Crystal & Symmetry & Theory & Result \\
\hline
SrV4O10 & Cm & r2SCAN+U & N$_v$ at 300 K 4.8e+20 cm⁻³; valence-band separation E$_{v1}$ − E$_{v2}$ within the VBM spin channel 0.24 eV; energy spacing ΔE between the α- and β-spin valence-band tops 2.11 eV \\
CrFeO$_3$ & R-3 & r2SCAN+U & N$_v$ at 300 K 4.7e+20 cm⁻³; valence-band separation E$_{v1}$ − E$_{v2}$ within the VBM spin channel 0.10 eV; energy spacing ΔE between the α- and β-spin valence-band tops 0.82 eV \\
CoF$_6$Fr$_2$ & Fm-3m & r2SCAN+U & N$_v$ at 300 K 2.3e+20 cm⁻³; valence-band separation E$_{v1}$ − E$_{v2}$ within the VBM spin channel 0.00 eV; energy spacing ΔE between the α- and β-spin valence-band tops 0.35 eV \\
Br$_6$MgRbTi & C2/c & r2SCAN+U+rVV10 & N$_v$ at 300 K 3.6e+20 cm⁻³; valence-band separation E$_{v1}$ − E$_{v2}$ within the VBM spin channel 0.00 eV; energy spacing ΔE between the α- and β-spin valence-band tops 1.14 eV \\
hexagonal CeHoH2I4 & P-6m2 & r2SCAN+rVV10 & N$_v$ at 300 K 7.8e+20 cm⁻³; valence-band separation E$_{v1}$ − E$_{v2}$ within the VBM spin channel 1.30 eV; energy spacing ΔE between the α- and β-spin valence-band tops 1.31 eV \\
CaGe2NbO7 & C2 & DFT-r2SCAN & N$_v$ at 300 K 9.3e+20 cm⁻³ \\
MgCr2O2(PO4)2 & P-1 & r2SCAN+U & N$_v$ at 300 K 3.4e+20 cm⁻³; valence-band separation E$_{v1}$ − E$_{v2}$ within the VBM spin channel 0.03 eV; energy spacing ΔE between the α- and β-spin valence-band tops 0.75 eV \\
C$_3$Eu$_2$O$_9$ & C2 & DFT-r2SCAN & N$_v$ at 300 K 2.6e+20 cm⁻³; valence-band separation E$_{v1}$ − E$_{v2}$ within the VBM spin channel 0.02 eV; energy spacing ΔE between the α- and β-spin valence-band tops 0.42 eV \\